When a Ga atom (bonded to 5 O; 3.74 Å from the defect) at interstitial H (charge -1; as a hydroxyl; nearest metals Zn at 2.4 Å, Ga at 2.5 Å, Ga at 2.5 Å, In at 2.7 Å and Zn at 3.2 Å) in amorphous InGaZnO₄ is calculated with DFT-r2SCAN (remark: not checked against measurements; a learned potential made the glass; metals trap two of the electrons, and in HSE06 such forms are almost never as stable as charge +1; includes a lasting rearrangement of the glass; without the cell's charged background, about 0.2 eV higher per unit of positive charge; with the core hole its sign may differ), the Ga 1s binding energy shift in the initial-state approximation, relative to the Ga mean in the pristine film is -0.06 eV and the initial-state chemical shift of the Ga 1s XPS binding energy from the same atom's defect-free value is 0.19 eV.
When a Ga atom (bonded to 4 O; 3.88 Å from the defect) at interstitial H (charge +1; as a hydroxyl; nearest metals Ga at 2.3 Å, Zn at 2.3 Å, Ga at 2.4 Å, Ga at 2.6 Å and Zn at 2.8 Å) in amorphous Ga-Zn-O with Ga:Zn = 1:1 is calculated with DFT-r2SCAN (remark: not checked against measurements; a learned potential made the glass; without the cell's charged background, about 0.2 eV higher per unit of positive charge; with the core hole its sign may differ), the Ga 1s binding energy shift in the initial-state approximation, relative to the Ga mean in the pristine film is 0.16 eV and the initial-state chemical shift of the Ga 1s XPS binding energy from the same atom's defect-free value is 0.09 eV.